Calculated properties

Crystal; Space group; Case; Theory; Remark; Total spin moment per cell [μB]; Highest spin moment of any atom [μB]
O10Ta3V; Pm; fluorine-on-oxygen substitution (F(O)) (site 1 of 10), doped with 5% fluorine; PBEsol; -; 1; 0.330
trihafnium tetranitride; I-43d; neutral nitrogen vacancy (VN), 28-atom simulation cell; PBEsol; doubtful; 0.398; 0.016
PbSSnTe; R3m; neutral tellurium vacancy (VTe), 28-atom simulation cell; PBEsol; doubtful; 0.350; 0.041
beta-Si3N4; P63/m; neutral N vacancy (site 1 of 2), 28-atom cell; LDA; -; 1; 0.259